Computed values

Q: What does a mean-field microkinetic model on optB88-vdW//rev-vdW-DF2 (worse than guessing on published processes) give for thermal NiSi2 ALD on Si-terminated NiSi2(111) with Ni(iPr2DAD)2 as the nickel source and SiH3N(CH3)2 as the subsequent co-reactant (doses: 10 Pa for 2 s then 100 Pa for 10 s, with 5 s purges, iPr-dad: 1,4-diisopropyl-1,4-diazabutadiene) (remark: this model missed its lab check; growth from the precursor alone may be false; the model has no sink for the precursor's carbon, so any that stays limits growth; no growth of NiSi2, with solid C favoured; that may be false, as this functional puts deposition too far uphill; not yet steady)?
A: The net growth per cycle (GPC) of Ni at 300 °C is 0.013 atoms/nm² and the net growth per cycle (GPC) of Si at 300 °C is 0.026 atoms/nm².

Q: What does r²SCAN give for an O atom (bonded to 2 In and 1 Zn; 3.65 Å from the defect) at interstitial H (charge -1; as a hydroxyl; nearest metals Zn at 2.5 Å, In at 2.7 Å, In at 2.8 Å, Ga at 2.9 Å and Zn at 2.9 Å) in amorphous In-Ga-Zn-O (In:Ga:Zn = 2:2:1) (remark: such values missed their lab check; a learned potential made the glass; it may ionize in a larger cell; metals trap two of the electrons, and in HSE06 such forms are almost never as stable as charge +1; includes a lasting rearrangement of the glass)?
A: The NQCC C_Q for ¹⁷O is 4.66 MHz and the asymmetry parameter of the nuclear quadrupole interaction is 0.12.

Q: What does r²SCAN give for Gd+Ta co-substituted ZrO2 with the tetragonal P42/nmc structure (cation-site fractions: 3.12% Gd, 3.12% Ta) (fully relaxed, single Zr30GdTaO64 SQS) (remark: the same calculation in r2SCAN+rVV10 missed its lab check; functionals disagree widely)?
A: The ⟨ε^S⟩, static relative permittivity is 68.2, the lowest principal static dielectric constant at constant strain is 19.2, the intermediate principal component of the static permittivity tensor (clamped) is 79.0 and the maximum principal value of the clamped static dielectric tensor (constant strain) is 106.3.

Task: estimate the r²SCAN+rVV10 result for the reaction NH2* → NH* + H* (decomposition of an adsorbed fragment; the group's H moves to a surface Si atom that is two bonds from its site) at two neighbouring atoms of a step's edge (Si-NH2 and bare Si) on 4H-SiC(000-1) with bilayer-height steps and H termination away from the reaction site (surface cell area 2.62 nm²).
Answer: transition-state interatomic distance of the H–Si bond made in the reaction 1.69 Å, TS bond length of the N–H bond that is cleaved 1.62 Å and lower bound on the TS imaginary frequency 1396 1/cm

Q: What does PBEsol ΔSCF on r²SCAN+rVV10 geometries give for a surface Ru atom (bonded to 6 Al and 4 Ru, and to P of the adsorbate; 0.1 Å above the adsorbate-free surface's top heavy atom) beside intact adsorbed PH3 on clean RuAl(110) surface (adsorbate coverage of 1.00 per nm²) (remark: its lab check passed, but had no case like this; at best metastable, as a reacted form is lower)?
A: The Ru 3d5/2 CLS relative to the substrate component is 0.24 eV.

Task: estimate the rev-vdW-DF2 result for SiHCl2 adsorbed on Rh(111) (remark: this method missed its lab check).
Answer: reaction energy to form it from the gases HCl, SiH4 and H2 -3.35 eV

Q: What does DD-PBE0 give for N on O's site in amorphous In-Ga-Zn oxide (In:Ga:Zn = 2:1:2) (remark: a learned potential made the glass; not checked against measurements, and a related check on crystals missed; a single hole may be bound too weakly)?
A: The standard deviation of the (+1/0) charge transition level over sites is 0.42 eV, the standard deviation of the (0/-1) charge transition level over sites is 0.37 eV, the standard deviation of ε(+1/0) − E_VBM across sites is 0.43 eV and the standard deviation of ε(0/-1) − E_VBM across sites is 0.38 eV.

Task: estimate the PBE0-D3(BJ)//ωB97X-D3(BJ) result for the gas-phase dissociative ionization e⁻ + GeH2Me → GeHMe⁺ + H + 2 e⁻ (remark: not checked against measurements).
Answer: 0 K thermochemical threshold energy 10.66 eV

Task: estimate the rev-vdW-DF2 result for Al(CH3)* on Ru(10-11) (0.93 nm² surface supercell) (remark: not checked against measurements).
Answer: average formation energy per adsorbate with respect to solid Al, CH4 gas and H2 gas, 1.1 adsorbates/nm² -1.50 eV, average formation energy per adsorbate with respect to solid Al, CH4 gas and H2 gas, 2.2 adsorbates/nm² -1.53 eV, average formation energy per adsorbate with respect to solid Al, CH4 gas and H2 gas, 5.4 adsorbates/nm² -1.52 eV, average formation energy per adsorbate with respect to solid Al, CH4 gas and H2 gas, 6.5 adsorbates/nm² -1.49 eV, average formation energy per adsorbate with respect to solid Al, CH4 gas and H2 gas, 7.6 adsorbates/nm² -1.42 eV and average formation energy per adsorbate with respect to solid Al, CH4 gas and H2 gas, 8.6 adsorbates/nm² -1.35 eV

Task: estimate the r²SCAN result for the bcc Mo Σ3(111)[1-10] symmetric tilt grain boundary with interstitial B (B boundary coverage Γ = 1/(0.17 nm²), extension normal to the boundary at 0 K with the in-plane lattice clamped, bicrystal with 30 sites, least width 4.5 Å and 14 Å between adjacent boundaries, its length with clean boundaries defining zero strain).
Answer: distance between the Mo-Mo neighbours that the load stretches most (at the highest stress) 4.30 Å, radius of the largest void, to the nearest nucleus (at the highest stress) 2.2 Å and largest lateral slip between neighbouring atoms (at the highest stress) 0.1 Å

Q: What does HISS give for a gallium-for-hafnium substitution (Ga(Hf)) in ordered Hf0.5Zr0.5O2 in Pc (μ_tot(q = -2) = 1 μB, μ_tot(q = -3) = 0 μB) (remark: one charge is never the lowest (negative U); the same atoms are lower as another defect; the host also self-traps holes; such values missed their lab check)?
A: The full width at half maximum of the emission band at 0 K for hole capture at charge -3 is 0.58 eV.

Q: What does ωB97M(2) with measured sublimation enthalpies and rev-vdW-DF2's formation energy of the solid give for the reaction TiCpCl3(g) + 3 AlH3(N(CH3)3)(g) → TiAl(s) + AlCp(g) + AlCl3(g) + 3 N(CH3)3(g) + 9/2 H2(g) (remark: the same calculation in ωB97M-V missed its lab check)?
A: The Δ_rH(298 K) is 1.64 eV.

Task: estimate the ωB97M-V//ωB97X-D3(BJ) result for O⁻ formation from gaseous AsOCl2 by electron-induced ion-pair dissociation, leaving AsCl2⁺ (remark: not checked against measurements).
Answer: 0 K thermochemical threshold energy 10.33 eV

Q: What does r²SCAN+rVV10 give for one H2 molecule in porous organosilica glass (SiCOH) with Me/Si = 2/3 (simulation cell: Si27C18O45H54) (TS at the bottleneck of a single cell, center 2.85 Å from the nearest atom of the guest-free glass, closest contact d(H···H) = 2.73 Å) (remark: the glass is a bond-switching model; the gas only turns or shifts at the saddle; a lower path may be missing; the top is approximate, as no saddle converged)?
A: The highest harmonic frequency of the guest (host atoms fixed) is 4390 1/cm.

Q: What does r²SCAN+rVV10//rev-vdW-DF2 give for W(CH3)5(ads) on Si-terminated WSi2(112), tetragonal phase (remark: the same calculation in rev-vdW-DF2 missed its lab check)?
A: The E_form (ref. W(s), CH4(g), H2(g)) is 5.17 eV.

Q: What does ωB97M-V without VV10//ωB97X-D3(BJ) give for gaseous SiH3(NC4H8) (name: (pyrrolidino)silane)?
A: The molecular dipole moment is 1.26 D.

Q: What does r²SCAN+rVV10 give for monolayer SnS2 on monolayer H-MoTe2 in antiparallel AbA AcB stacking (registry given bottom first, anions in caps, strained to a shared lattice constant a) (remark: not checked against measurements)?
A: The energy difference ΔE with respect to the AbA BaC stacking order is 84.34 meV per unit cell, the perpendicular distance between facing atomic planes of neighbouring layers is 3.993 Å and the electrostatic potential step Δφ across the slab (vacuum above minus below) is -4.0 mV.

Task: estimate the GGA-PBEsol result for wz-GaN:Zn,Si with 25% Zn and 25% Si as percentages of all cation sites (fully relaxed, single Ga24Zn12Si12N48 SQS) (remark: not checked against measurements).
Answer: ε_⊥^S (static, E ⊥ c) 10.68 and ε_33^S (static) 11.46

Q: What does r²SCAN give for an O atom (bonded to 3 In and 1 Zn at 2.01 to 2.27 Å) in amorphous In-Ga-Zn oxide (In:Ga:Zn = 4:1:1) (defect-free, quenched sample 3) (remark: such values missed their lab check; a learned potential made the glass)?
A: The NQCC C_Q for ¹⁷O is 2.78 MHz and the asymmetry parameter of the nuclear quadrupole interaction is 0.31.

Q: What does PBEsol (partly with r²SCAN force constants) + T-matrix and Boltzmann transport give for Re on Ge's site in zinc-blende GeSi in F-43m (ordered model, charge -1, no free-carrier scattering) (remark: the same calculation in r2SCAN missed its lab check on dopants that give free carriers; the real, disordered material conducts heat much less well)?
A: The k_L (300 K, defect conc. 1e17 cm⁻³) is 108 W m⁻¹ K⁻¹, the phononic thermal conductivity at room temperature with 1 × 10¹⁸ defects per cubic centimeter is 104 W m⁻¹ K⁻¹, the κ_L at room temperature with 1 × 10¹⁹ defects/cm³ is 81.9 W m⁻¹ K⁻¹, the lattice thermal conductivity at room temperature for a defect concentration of 1 × 10²⁰ cm⁻³ is 43.2 W m⁻¹ K⁻¹ and the κ_L at room temperature with 1 × 10²¹ defects/cm³ is 15.5 W m⁻¹ K⁻¹.

Task: estimate the r²SCAN result for an O dangling bond (backed by one Si) with F in place of the O near the interface of SiO2 on the polar faces of 4H-SiC (3.3 Å into a-SiO2 from interface 1, SiO2/4H-SiC(0001) (Si face)) (remark: one site in one model; not checked against measurements).
Answer: passivation reaction energy (negative if exothermic) exchanging atoms with F2 molecules and O2 molecules (Fermi level at mid-gap of 4H-SiC) -3.16 eV

Q: What does HSE06 give for titanium-doped wurtzite Al0.67Sc0.33N (12.5% of the cation sites) with 4.17% compensating cation vacancies (fully relaxed, single Al24Sc16Ti6N48 SQS, single domain) (remark: the same calculation in r2SCAN+rVV10 missed its lab check)?
A: The piezoelectric charge constant d33 is 66.9 pm/V, the piezoelectric charge constant d31 is -21.9 pm/V, the piezoelectric charge constant d15 is -0.8 pm/V and the d33,f with in-plane substrate clamping, along c is 25.30 pm/V.

Task: estimate the r²SCAN result for an O atom (bonded to 4 In at 2.14 to 2.35 Å) in amorphous In-Ga oxide (In:Ga = 3:1) (defect-free, quenched sample 1) (remark: such values missed their lab check; a learned potential made the glass).
Answer: NQCC C_Q for ¹⁷O -2.02 MHz and asymmetry parameter of the nuclear quadrupole interaction 0.69

Task: estimate the rev-vdW-DF2 result for MoOBr/MoSi2(10-11) (hexagonal phase, Si termination).
Answer: shortest Mo_ads–Mo_surf distance 2.39 Å, closest Mo(ads)–Si(surf) contact 2.41 Å, closest Br(ads)–Si(surf) contact 2.62 Å, closest O(ads)–Si(surf) contact 1.70 Å, closest O(ads)–Mo(surf) contact 2.17 Å and internal Mo-Br bond length of the adsorbate 2.62 Å